DFT results

* ordered Si<sub>1.5</sub>Ge<sub>0.5</sub>C (space group P2<sub>1</sub>, monoclinic): PBEsol average DOS within approximately ±0.4 eV of the Fermi level 0.177 states/eV per atom
* YNaOS (space group P3m1, trigonal), (11-20) face, film 4.2 angstroms in thickness: PBE VBM depth below vacuum 4.87 eV
* Bi<sub>2</sub>GeO<sub>5</sub> (space group Cmc2<sub>1</sub>, orthorhombic), neutral vacancy on the oxygen sublattice (V<sub>O</sub>) (1-fold site), pure-element reservoirs, 32-atom supercell: r²SCAN+rVV10 (remark: doubtful: it includes the strain energy of another functional's geometry) defect formation energy 3.24 eV
* HfSn<sub>2</sub>Se<sub>6</sub> (space group C2/m, monoclinic), 2D sheet, 1 ML: HSE06@PBE VBM depth below vacuum 6.30 eV